When a substitutional zinc impurity at the indium site in ordered Mg2PtIn0.5Al0.5 (No. 187) (1/4 substitution) is calculated with r²SCAN (remark: doubtful), the near-Fermi-level density of states (DOS, window half-width ≈ 0.4 eV) is 0.311 states/eV per atom. When a neutral vacant tantalum site in C4TaTi3 (No. 221) (periodic cell with 32 atoms) is calculated with GGA-PBEsol, the near-Fermi-level density of states (DOS, window half-width ≈ 0.4 eV) is 0.246 states/eV per atom.